First-principles data

Crystal	Space group	System	Method	Remark	Lattice thermal conductivity along b at 600 K by the Boltzmann equation in r2SCAN+U, with one element's mass changed [W/(m K)]	Lattice thermal conductivity along c at 600 K by the Boltzmann equation in r2SCAN+U, with one element's mass changed [W/(m K)]
MgNi₄O₈	#166	temperature: 600, mass of: Mg, mass: 87.6	Boltzmann equation in r2SCAN+U, with Mg's mass set to 87.6	without scattering by spins	12.99	3.83